{"compound": "AuBa2Si3", "space_group": "Fmmm", "method": "r2SCAN meta-GGA", "barium 5p occupation number per atom": 6.0, "occupied Ba 5p band center relative to the Fermi level [eV]": -13.71, "gold 5d occupation number per atom": 9.7, "occupied Au 5d band center relative to the Fermi level [eV]": -5.12, "silicon 3p occupation number per atom": 3.4, "occupied Si 3p band center relative to the Fermi level [eV]": -2.85}
{"compound": "Zn2TiON2", "space_group": "Cmc21", "method": "HSE06 hybrid DFT", "calculated E_g (direct) [eV]": 3.37, "calculated band-gap energy (incl. SOC) [eV]": 3.36}
{"compound": "Y2LaSe3", "space_group": "Immm", "method": "r2SCAN+rVV10", "reflectivity for light of wavelength 450 nm [%]": 16, "reflectivity for light of wavelength 550 nm [%]": 44, "reflectivity for light of wavelength 633 nm [%]": 59, "reflectivity for light of wavelength 650 nm [%]": 61}
{"compound": "CaHf2N3", "space_group": "Immm", "method": "r2SCAN meta-GGA", "σ_abs/V for a small spherical nanoparticle in water at λ = 400–700 nm [μm²/μm³]": 12, "σ_abs/V for a small spherical nanoparticle in water at λ = 700–1350 nm [μm²/μm³]": 12}
{"compound": "ZnIr3Ti4", "space_group": "Fmmm", "method": "r2SCAN meta-GGA", "⟨V_Bader⟩(Ti) [Å³]": 9.5, "⟨V_Bader⟩(Ir) [Å³]": 22.3, "⟨V_Bader⟩(Zn) [Å³]": 14.4}
{"compound": "C3H10HgI3N", "space_group": "P21/c", "method": "r2SCAN+rVV10", "effective mass of holes in the c direction [m_e]": 3.5, "hole effective mass along the b axis [m_e]": 3.5}
{"compound": "Y4ZnPSe2", "space_group": "P2/m", "method": "r2SCAN meta-GGA", "imaginary part of the interband dielectric function at 0.5 eV": 37, "imaginary part of the interband dielectric function at 0.75 eV": 30, "imaginary part of the interband dielectric function at 1 eV": 21, "imaginary part of the interband dielectric function at 1.25 eV": 15, "imaginary part of the interband dielectric function at 1.5 eV": 11, "imaginary part of the interband dielectric function at 2 eV": 6.5}
{"compound": "alpha-NaFeO2-type HfSrN2", "space_group": "R-3m", "method": "r2SCAN meta-GGA", "density of states effective mass for electrons [m_e]": 0.77, "300 K effective density of conduction-band states N_C [cm^-3]": 1.7e+19, "CB1–CB2 separation [eV]": 4.58, "effective mass of holes [m_e]": 0.53, "hole DOS effective mass [m_e]": 0.94, "effective density of states for holes at room temperature [cm^-3]": 2.3e+19}